Simulation summary

formula & space group & method & result \\
\hline
Ba$_5$SrO$_6$ & C2/m & r²SCAN & elastic tensor component C$_{11}$ 130 GPa; elastic tensor component C$_{12}$ 50.9 GPa; elastic tensor component C$_{13}$ 52.9 GPa; elastic tensor component C$_{22}$ 129 GPa; elastic tensor component C$_{23}$ 52.7 GPa; elastic tensor component C$_{33}$ 127 GPa \\
MnPd$_5$Ga & P4/mmm & r²SCAN & elastic tensor component C$_{11}$ 198 GPa; elastic tensor component C$_{12}$ 110 GPa; elastic tensor component C$_{13}$ 140 GPa; elastic tensor component C$_{33}$ 175 GPa; elastic tensor component C$_{44}$ 69.0 GPa; elastic tensor component C$_{66}$ 65.9 GPa \\